{"formula": "WV", "sg": "No. 65", "case": "substitutional Ti impurity at the vanadium site, 25% Ti doping", "xc": "DFT-LDA", "DOS within ~0.4 eV of E_F [states/eV per atom]": 1.042}
{"formula": "InZr2C MAX phase", "sg": "No. 194", "xc": "DFT (r2SCAN)", "DOS within ~0.4 eV of E_F [states/eV per atom]": 0.297}
{"formula": "AuPt", "sg": "No. 166", "case": "neutral Au vacancy, 32 atoms/cell", "xc": "DFT-LDA", "DOS within ~0.4 eV of E_F [states/eV per atom]": 0.761}
{"formula": "ordered PdTe0.5Se0.5", "sg": "No. 187", "xc": "AM05", "DOS within ~0.4 eV of E_F [states/eV per atom]": 0.530}
{"formula": "ordered Hf0.5Ti0.5N", "sg": "No. 59", "xc": "DFT (PBEsol)", "DOS within ~0.4 eV of E_F [states/eV per atom]": 0.348}
{"formula": "GeCSi6", "sg": "No. 146", "case": "substitutional Ga impurity at the Ge site, site fraction 1/4", "xc": "DFT (PBEsol)", "DOS within ~0.4 eV of E_F [states/eV per atom]": 0.132}
{"formula": "ordered IrSi0.25Ge0.75", "sg": "No. 146", "case": "substitutional Al impurity at the Si site, site fraction 1/4", "xc": "DFT (PBEsol)", "remark": "doubtful", "DOS within ~0.4 eV of E_F [states/eV per atom]": 0.256}
{"formula": "antiperovskite InLa3N", "sg": "No. 221", "case": "neutral In vacancy, 40 atoms/cell", "xc": "AM05", "DOS within ~0.4 eV of E_F [states/eV per atom]": 0.713}
{"formula": "Cd3Pd", "sg": "No. 221", "case": "neutral Cd vacancy, 32 atoms/cell", "xc": "DFT (r2SCAN)", "DOS within ~0.4 eV of E_F [states/eV per atom]": 0.317}
{"formula": "Co2NiSi6", "sg": "P-3m1", "case": "Fe substituting for Co, 12.5% Fe", "xc": "DFT (PBEsol)", "DOS within ~0.4 eV of E_F [states/eV per atom]": 0.297}
{"formula": "TaRe", "sg": "Cmmm", "xc": "DFT (PBE)", "DOS within ~0.4 eV of E_F [states/eV per atom]": 0.517}
{"formula": "AgAu2Pt2Pd", "sg": "No. 38", "xc": "TPSS", "DOS within ~0.4 eV of E_F [states/eV per atom]": 0.555}